Formula & Symmetry & Case & Functional & Migration barrier in all three directions [eV] \\
\hline
orthorhombic BaYCuTe$_{3}$ & Cmcm & Cu diffusion via vacancies, ion charge: 1, path: the easiest that leads in all three directions & r2SCAN+rVV10 on a learned potential's paths & 1.89 \\